Simulation summary

formula  case  theory  remark  result
amorphous Ga2O3  Ga atom (bonded to 4 O at 1.83 to 1.86 Å), pristine, quenched model 7  r²SCAN  such values missed their lab check; a learned potential made the glass  quadrupole coupling C_Q of ⁷¹Ga 14.8 MHz; field-gradient asymmetry η 0.78
a-InGaZnO (In:Ga:Zn = 1:4:1)  Ga atom (bonded to 4 O; 3.21 Å from the defect) at interstitial H (charge -1; as H on metal; nearest metals In at 1.8 Å, In at 3.0 Å, Ga at 3.1 Å, Ga at 3.2 Å and Ga at 3.2 Å)  LAK on r2SCAN geometries  such values missed their lab check; a learned potential made the glass; usually not the lowest form at this charge; includes a lasting rearrangement of the glass  quadrupole coupling C_Q of ⁷¹Ga 27.7 MHz
amorphous In-Ga oxide (In:Ga = 1:2)  Ga atom (bonded to 4 O; 2.40 Å from the defect) at interstitial H (charge +1; as a hydroxyl; nearest metals Ga at 2.2 Å, Ga at 2.4 Å, Ga at 2.5 Å, In at 2.9 Å and Ga at 3.3 Å)  HSE06 on r2SCAN geometries  such values missed their lab check; a learned potential made the glass  quadrupole coupling C_Q of ⁷¹Ga 27.9 MHz
amorphous In-Ga-Zn oxide (In:Ga:Zn = 1:3:2)  Ga atom (bonded to 4 O; 3.35 Å from the defect) at interstitial H (charge -1; as H on metal; nearest metals Ga at 1.6 Å, Zn at 2.3 Å, Zn at 2.4 Å, Ga at 2.7 Å and Zn at 3.1 Å)  HSE06 on r2SCAN geometries  such values missed their lab check; a learned potential made the glass; usually not the lowest form at this charge  quadrupole coupling C_Q of ⁷¹Ga -8.9 MHz
amorphous In-Ga oxide (In:Ga = 2:1)  Ga atom (with a share of the trapped electrons; neighbours O at 1.90, 1.97 and 1.97 Å; nearest metal In at 3.06 Å; 1.5 Å from the defect) at an O vacancy (charge 0; the missing O was bonded to 2 In and 1 Ga; nearest metals Ga at 1.5 Å, In at 1.9 Å, In at 2.4 Å, In at 3.2 Å and Ga at 3.3 Å)  LAK on r2SCAN geometries  such values missed their lab check; a learned potential made the glass  quadrupole coupling C_Q of ⁷¹Ga 28.0 MHz; field-gradient asymmetry η 0.14
amorphous In-Ga-O with In:Ga = 3:1  Ga atom (with a share of the trapped electrons; neighbours O at 1.89, 1.91, 2.05 and 2.10 Å; nearest metal In at 3.05 Å; 1.62 Å from the defect) at an O vacancy (charge 0; the missing O was bonded to 3 In and 1 Ga; nearest metals Ga at 1.6 Å, In at 2.0 Å, In at 2.3 Å, In at 2.7 Å and Ga at 3.4 Å)  LAK on r2SCAN geometries  such values missed their lab check; a learned potential made the glass; it may ionize in a larger cell  quadrupole coupling C_Q of ⁷¹Ga -14.8 MHz; field-gradient asymmetry η 0.31
amorphous Ga-Zn-O with Ga:Zn = 2:1  Ga atom (bonded to 5 O; 3.98 Å from the defect) at an O vacancy (charge +2; the missing O was bonded to 3 Ga; nearest metals Ga at 2.5 Å, Ga at 3.3 Å, Zn at 3.3 Å, Zn at 3.4 Å and Ga at 3.5 Å)  LAK on r2SCAN geometries  such values missed their lab check; a learned potential made the glass; includes a lasting rearrangement of the glass  quadrupole coupling C_Q of ⁷¹Ga 21.1 MHz
amorphous Ga-Zn-O with Ga:Zn = 1:1  Ga atom (bonded to 4 O at 1.81 to 1.87 Å) (the 2nd highest in coupling of 3 such), pristine, quenched model 8  r²SCAN  such values missed their lab check; a learned potential made the glass  quadrupole coupling C_Q of ⁷¹Ga 10.2 MHz; field-gradient asymmetry η 0.12
amorphous In-Ga-Zn oxide (In:Ga:Zn = 3:2:1)  Ga atom (bonded to 4 O; 3.97 Å from the defect) at an O vacancy (charge +2; the missing O was bonded to 3 In and 1 Zn; nearest metals In at 2.3 Å, In at 2.3 Å, Zn at 2.5 Å, In at 2.5 Å and Ga at 3.4 Å)  LAK on r2SCAN geometries  such values missed their lab check; a learned potential made the glass; includes a lasting rearrangement of the glass  quadrupole coupling C_Q of ⁷¹Ga 17.8 MHz
amorphous In-Ga-O with In:Ga = 1:5  Ga atom (bonded to 5 O; 3.55 Å from the defect) at an O vacancy with one H 2.8 Å away (charge -1; as H on metal; the missing O was bonded to 3 Ga; the metals nearest to the vacant site are Ga at 1.5 Å, Ga at 1.7 Å, Ga at 2.2 Å, Ga at 3.2 Å and Ga at 3.3 Å)  r²SCAN  such values missed their lab check; a learned potential made the glass; metals trap two of the electrons, and in HSE06 such forms are almost never as stable as charge +1; the sign means little, as η is near 1  quadrupole coupling C_Q of ⁷¹Ga -9.5 MHz; field-gradient asymmetry η 0.90
amorphous In-Ga-Zn oxide (In:Ga:Zn = 1:3:6)  Ga atom (bonded to 4 O at 1.82 to 1.94 Å), defect-free, quenched sample 7  r²SCAN  such values missed their lab check; a learned potential made the glass  quadrupole coupling C_Q of ⁷¹Ga 19.4 MHz; field-gradient asymmetry η 0.38
a-InGaZnO (In:Ga:Zn = 2:3:1)  Ga atom (bonded to 4 O at 1.84 to 1.96 Å), pristine, quenched model 3  r²SCAN  such values missed their lab check; a learned potential made the glass  quadrupole coupling C_Q of ⁷¹Ga -23.9 MHz; field-gradient asymmetry η 0.23
amorphous In-Ga-O with In:Ga = 1:1  Ga atom (bonded to 4 O; 2.56 Å from the defect) at interstitial H (charge -1; as a hydroxyl; nearest metals Ga at 2.3 Å, Ga at 2.6 Å, In at 2.6 Å, Ga at 2.6 Å and In at 2.7 Å)  r²SCAN  such values missed their lab check; a learned potential made the glass; metals trap two of the electrons, and in HSE06 such forms are almost never as stable as charge +1; includes a lasting rearrangement of the glass  quadrupole coupling C_Q of ⁷¹Ga 19.9 MHz; field-gradient asymmetry η 0.38
amorphous Ga-Zn oxide (Ga:Zn = 5:1)  Ga atom (bonded to 4 O; 3.61 Å from the defect) at an O vacancy holding one H (charge -1; as H on metal; the missing O was bonded to 3 Ga; nearest metals Ga at 1.6 Å, Ga at 2.1 Å, Ga at 2.2 Å, Zn at 3.2 Å and Ga at 3.6 Å)  r²SCAN  such values missed their lab check; a learned potential made the glass; metals trap two of the electrons  quadrupole coupling C_Q of ⁷¹Ga -26.1 MHz; field-gradient asymmetry η 0.33
InGaZnO4 quenched into the amorphous state at 3 K ps⁻¹  Ga atom (with a share of the trapped electrons; neighbours O at 1.86, 1.91 and 1.95 Å; nearest metal Ga at 2.35 Å; 1.95 Å from the defect) at an O vacancy holding one H (charge -1; as H on metal; the missing O was bonded to 3 Ga; nearest metals Ga at 1.7 Å, Ga at 2.0 Å, Ga at 2.2 Å, Ga at 3.0 Å and Zn at 3.3 Å)  r²SCAN  such values missed their lab check; a learned potential made the glass; metals trap two of the electrons, and in HSE06 such forms are almost never as stable as charge +1  quadrupole coupling C_Q of ⁷¹Ga -34.8 MHz; field-gradient asymmetry η 0.36
amorphous Ga-Zn oxide (Ga:Zn = 1:2)  Ga atom (bonded to 4 O; 3.05 Å from the defect) at interstitial H (charge -1; as H on metal; nearest metals Zn at 1.6 Å, Zn at 1.6 Å, Ga at 3.0 Å, Zn at 3.5 Å and Zn at 3.6 Å)  HSE06 on r2SCAN geometries  such values missed their lab check; a learned potential made the glass; usually not the lowest form at this charge; includes a lasting rearrangement of the glass  quadrupole coupling C_Q of ⁷¹Ga -12.3 MHz